Calculated properties

| Crystal | Case | Functional | Remark | Transition level above valence band of amorphous Si3N4 (+1/0) [eV] | Transition level above valence band of amorphous Si3N4 (0/-1) [eV] |
|---|---|---|---|---|---|
| Si dangling bond (backed by three N) near the interface of SiO2 on Si3N4 (model 2) | d$_{int}$ = 2.3 Å (in a-Si$_3$N$_4$, from interface #1) | r²SCAN | one site in one model; the same calculation in HSE06 missed its lab check | 0.67 | 2.12 |